Computed values

HSE06 run on ordered Cd0.375Hg0.5Zn0.125Te (Pm, no. 6), Vac_Cd^{0} center (site 2 of 3), 32-atom supercell, referenced to the pure elements (remark: doubtful: it includes the strain energy of another functional's geometry) finished: energy of formation = 3.13 eV
r²SCAN run on Rb2TcBr2I4 (C2/m), (001) surface, 18.9 Å film finished: average nearest-neighbor distance = 2.830 Å, z_max − z_min of the slab's atomic positions = 16.01 Å, minimum nearest-neighbour distance = 2.484 Å
HSE06 run on Ga2Al2P3Sb (P3m1), neutral Sb vacancy, 32-atom cell finished: computed energy of the lowest unoccupied state relative to the highest occupied state = 0.000 eV
SevenNet-l3i5 (machine-learned potential) run on Ti2Sn3S6Se4 (C2/m, no. 12) (remark: doubtful: it includes the strain energy of another functional's geometry) finished: enthalpy of formation = -0.67 eV/atom